DFT results

* CaGeF4 [P4/nmm]: PBE+D3(BJ) density 3.775 g/cm³, mean distance to the nearest neighbour 2.137 Å, lattice constant a 4.139 Å, lattice constant c 9.694 Å, mean distance from the Ge site to its 5 nearest neighbours 2.092 Å
* Fe2Ru3Ni3 [Pmmm], +1.2% uniaxial strain along [010]: r2SCAN calculated band gap 0.0 eV
* CrBr2 [P4_2/mnm]: rev-vdW-DF2 lattice constant a 6.354 Å, lattice constant c 3.803 Å, density 4.582 g/cm³, mean distance to the nearest neighbour 2.576 Å [measured: CrBr2 (monoclinic, C2/m): density = 4.36 g/cm³]
* InGaSe2 [P4/mmm]: PBE (remark: without LO-TO splitting) top optical phonon 141 cm⁻¹